Calculated properties

RbAlTiO4 (space group C2)
functional: r2SCAN
net magnetic moment μ: 0.00 μB per atom

Zr3Te (space group I-4)
functional: PBEsol
net magnetic moment μ: 0.00 μB per atom

Ba3P6O6N8 (space group P-3)
functional: HSE06
net magnetic moment μ: 0.00 μB per atom

YNi2 (space group I4/mmm)
functional: r2SCAN
net magnetic moment μ: 0.00 μB per atom

PtGe2 (space group Pa-3)
functional: PBE
net magnetic moment μ: 0.00 μB per atom

LuMg2Ni (space group Fm-3m)
functional: PBEsol
net magnetic moment μ: 0.00 μB per atom

AlVO4 (space group Cmm2)
functional: r2SCAN+rVV10
net magnetic moment μ: 0.00 μB per atom

PbLuCuSe3 (space group Cmcm)
functional: r2SCAN
net magnetic moment μ: 0.00 μB per atom